{"compound": "Sr₃RhN₃", "space_group": "P6₃/m", "system": "neutral N vacancy (V_N), pure-element reservoirs, 28-atom supercell", "method": "SevenNet-l3i5 (machine-learned potential)", "E_form [eV]": 0.95}
{"compound": "Sc₃Ga", "space_group": "Pm3̄m", "system": "(311) surface plane, slab thickness = 7.8 Å", "method": "PBEsol", "density of states within about 0.2 eV of the Fermi energy [states/eV per atom]": 1.569}
{"compound": "BiSbOS₂", "space_group": "Cmc2₁", "method": "MACE-MPA-0 (machine-learned potential)", "θD^el [K]": 177.0}
{"compound": "CuSiO₃", "space_group": "Pmma", "method": "DD-r²SCANH", "remark": "not the ground state", "calculated HOMO-LUMO gap [eV]": 5.450, "maximum local spin moment [μB]": 0.783}
{"compound": "BaOsO3", "space_group": "Pm-3m", "system": "neutral Os vacancy, 35-atom cell", "method": "LDA", "density of states within about 0.4 eV of the Fermi energy [states/eV per atom]": 0.559, "net μ_spin per cell [μB]": 0.000, "maximum local spin moment [μB]": 0.000}
{"compound": "Y₆SiS₅", "space_group": "C2/m", "system": "Y-site Bi (Bi_Y) (site 1 of 2), site fraction 1/18", "method": "HSE06", "remark": "doubtful: it includes the strain energy of another functional's geometry", "substitution energy E_sub [eV]": 3.91}
{"compound": "1T-ZrTe2", "space_group": "P-3m1", "system": "K substituting for Zr, 1 in 9", "method": "HSE06", "density of states within about 0.4 eV of the Fermi energy [states/eV per atom]": 0.295}
{"compound": "CoPd3", "space_group": "C2/m", "method": "PBEsol", "V/N [Å3/atom]": 13.7}